Calculated properties

Ca4Ag3Si [R-3m] by r2SCAN => absorption cross section per unit volume of a small sphere in water from 400 to 700 nm 33 μm²/μm³, absorption cross section per unit volume of a small sphere in water from 700 to 1350 nm 4.9 μm²/μm³
cubic Ba3SbO [Pm-3m, No. 221] by r2SCAN+rVV10 => absorption cross section per unit volume of a small sphere in water from 400 to 700 nm 9.2 μm²/μm³, absorption cross section per unit volume of a small sphere in water from 700 to 1350 nm 23 μm²/μm³
tetragonal Pd12ZnAl3 [P4/mmm, No. 123] by r2SCAN => absorption cross section per unit volume of a small sphere in water from 400 to 700 nm 14 μm²/μm³, absorption cross section per unit volume of a small sphere in water from 700 to 1350 nm 5.4 μm²/μm³
tetragonal LaPd8Au4 [I4/mmm, No. 139] by r2SCAN => absorption cross section per unit volume of a small sphere in water from 400 to 700 nm 15 μm²/μm³, absorption cross section per unit volume of a small sphere in water from 700 to 1350 nm 5.3 μm²/μm³